Calculated properties

Calculations on P substituting for Si (P(Si)) in 3C-carborundum (net charge +1 per defect, number density 1 x 10^20/cm^3, scattering by free charge carriers excluded) with HSE06 (partly with r2SCAN force constants) + T-matrix and Boltzmann transport (remark: the same calculation in r2SCAN missed its lab check on dopants that give free carriers; the defect's scattering is probably a little low) yield a lattice thermal conductivity at 200 K of 933 W/(m K), a lattice thermal conductivity at 400 K of 350 W/(m K) and a lattice thermal conductivity at 600 K of 215 W/(m K).